Computed values

hybrid DFT (HSE06) gives Re on the Al site (site 3 of 3) in hexagonal WAl5 [P6322, hexagonal] (sublattice concentration 1/30) a mean density of states in a window of roughly ±0.4 eV centred on E_F of 0.199 states/eV per atom.
hybrid DFT (HSE06) predicts that Se on the Ru site in tetragonal Ca2Ru2O7 [I41/amd, tetragonal] (sublattice concentration 1/8) has a mean density of states in a window of roughly ±0.4 eV centred on E_F of 0.295 states/eV per atom.
DFT (r2SCAN) predicts that Ba on the La site in orthorhombic La2Ni2Au [Cmmm, orthorhombic] (12.5% Ba substitution) has a mean density of states in a window of roughly ±0.4 eV centred on E_F of 0.748 states/eV per atom.
DFT-PBEsol predicts that V substituting for Ti in epsilon-Ti2N [P42/mnm] (6.25% V) has a mean density of states in a window of roughly ±0.4 eV centred on E_F of 0.507 states/eV per atom.
AM05 predicts that trigonal TiMoSe2Te2 [P3m1, trigonal] has a mean density of states in a window of roughly ±0.4 eV centred on E_F of 0.508 states/eV per atom.
rVV10 predicts that the neutral Nb self-interstitial in monoclinic PdNb2Se6 [C2/m, monoclinic] (cell size N_atoms = 27) has a mean density of states in a window of roughly ±0.4 eV centred on E_F of 0.367 states/eV per atom.
HSE12s predicts that a neutral Ga vacancy in orthorhombic Ba2GaSi3 [Fmmm, orthorhombic] (cell size N_atoms = 24) has a mean density of states in a window of roughly ±0.4 eV centred on E_F of 0.382 states/eV per atom.
DFT (r2SCAN) gives neutral Al on the Y site in tetragonal Y2NiAl8 [P4/mmm, tetragonal] (cell size N_atoms = 33) a mean density of states in a window of roughly ±0.4 eV centred on E_F of 0.317 states/eV per atom.
DFT (LDA) predicts that Sb on the Si site (site 2 of 2) in orthorhombic ordered Ti5Ge1.5Si1.5 [Amm2, orthorhombic] (sublattice concentration 1/6) has a mean density of states in a window of roughly ±0.4 eV centred on E_F of 0.777 states/eV per atom.
HISS predicts that Mn on the Nb site in orthorhombic NbW2Ge2Si4 [Fmm2, orthorhombic] (sublattice concentration 1/4) has a mean density of states in a window of roughly ±0.4 eV centred on E_F of 0.129 states/eV per atom.
DFT (r2SCAN) gives a neutral Pt vacancy (site 4 of 5) in tetragonal TiFePt14 [P4/mmm, tetragonal] (cell size N_atoms = 32) a mean density of states in a window of roughly ±0.4 eV centred on E_F of 0.906 states/eV per atom, a spin polarization near E_F of -0.36 %, a net μ_spin per cell of 10.02 μ_B and a highest spin moment of any atom of 3.564 μ_B.
DFT-PBEsol predicts that Mg substituting for Sc in Sc2IrCo [P4/mmm] (1 in 16) has a mean density of states in a window of roughly ±0.4 eV centred on E_F of 0.409 states/eV per atom, a net μ_spin per cell of 0.000 μ_B and a highest spin moment of any atom of 0.000 μ_B.
optB86b-vdW predicts that rhombohedral Hf2ZrC2 [R-3m, rhombohedral] has a mean density of states in a window of roughly ±0.4 eV centred on E_F of 0.501 states/eV per atom.
DFT-PBEsol gives neutral Se on the Sn site in tetragonal LaSnSe [I4/mmm, tetragonal] (cell size N_atoms = 30) a mean density of states in a window of roughly ±0.4 eV centred on E_F of 0.493 states/eV per atom.
AM05 gives Mn substituting for V in VCo7 [Fm-3m] (1 in 4) (remark: doubtful) a mean density of states in a window of roughly ±0.4 eV centred on E_F of 1.287 states/eV per atom, a spin polarization near E_F of -43.29 %, a net μ_spin per cell of 38.84 μ_B and a highest spin moment of any atom of 2.895 μ_B.
DFT-PBEsol predicts that monoclinic PtPd6Au2 [C2/m, monoclinic] has a mean density of states in a window of roughly ±0.4 eV centred on E_F of 1.436 states/eV per atom.
DFT (r2SCAN) gives tetragonal CaCdO2 [P4/mmm, tetragonal] a mean density of states in a window of roughly ±0.4 eV centred on E_F of 0.065 states/eV per atom.
DFT (r2SCAN) predicts that tetragonal TiNb3C2N2 [I4/mmm, tetragonal] has a mean density of states in a window of roughly ±0.4 eV centred on E_F of 0.406 states/eV per atom.
hybrid DFT (HSE06) gives orthorhombic Ca2CuZn4Ge3 [C222, orthorhombic] a mean density of states in a window of roughly ±0.4 eV centred on E_F of 0.214 states/eV per atom.
OFR2 predicts that Ge on the Ga site in hexagonal Zr6FeGa2 [P-62m, hexagonal] (sublattice concentration 1/6) has a mean density of states in a window of roughly ±0.4 eV centred on E_F of 1.054 states/eV per atom.
DFT (LDA) predicts that a neutral O vacancy (site 1 of 4) in monoclinic Ba3TaSn2O9 [P2/m, monoclinic] (cell size N_atoms = 30) has a mean density of states in a window of roughly ±0.4 eV centred on E_F of 0.001 states/eV per atom.
DFT (r2SCAN) gives a neutral C vacancy (site 4 of 4) in Hf6VC7 [C2/m] (42-atom cell) a mean density of states in a window of roughly ±0.4 eV centred on E_F of 0.198 states/eV per atom.
hybrid DFT (HSE06) gives cubic BaSrCaFeO6 [F-43m, cubic] a mean density of states in a window of roughly ±0.4 eV centred on E_F of 0.260 states/eV per atom, a spin polarization near E_F of -99.73 % and a highest spin moment of any atom of 2.629 μ_B.
DFT (r2SCAN) predicts that a neutral Pd vacancy (4-fold site) in tetragonal SrPd2GaSi [P4/nmm, tetragonal] (cell size N_atoms = 40) has a mean density of states in a window of roughly ±0.4 eV centred on E_F of 0.527 states/eV per atom.